Simulation summary

At the PBEsol level, W_2 on clean Si(100)-p(2×2) with buckled dimers (lowest form found, unreacted with the surface) (remark: the same calculation in r2SCAN+rVV10 missed its lab check; may include a change of the surface itself; the intact adatom is only metastable; rests on an intact structure that is metastable against reacting with the surface) shows a −E_form per atom of the adsorbed cluster, relative to isolated adatoms (positive = stable) of 0.23 eV and a detachment energy of one atom to an isolated adatom of 0.46 eV. According to r2SCAN+rVV10, 2-atom Pd nanocluster on adsorbate-free beta-Si3N4(0001) (lowest form found, unreacted with the surface) (remark: this method missed its lab check; the surface is metastable, as it has a lower form) has a −E_form per atom of the adsorbed cluster, relative to isolated adatoms (positive = stable) of 0.04 eV, a detachment energy of one atom to an isolated adatom of 0.08 eV and a mean adsorption energy per atom relative to free atoms (positive = exothermic) of 4.38 eV.